Pd3In (Pmmn); WC; density of states N(E) averaged over approximately E$_{F}$ ± 0.4 eV: 0.507 states/eV per atom
Pt$_{4}$S$_{3}$Se$_{3}$Te$_{2}$ (#8); rMGGAC; density of states N(E) averaged over approximately E$_{F}$ ± 0.4 eV: 0.218 states/eV per atom